KSe (space group P63/mmc) was studied in DFT-PBEsol, where its atomic volume equals 33 Å³/atom.
CuIn4AlTe8 (space group P-42m) was studied in PET-OMAD-S (machine-learned potential), where its formation energy equals -0.3 eV/atom.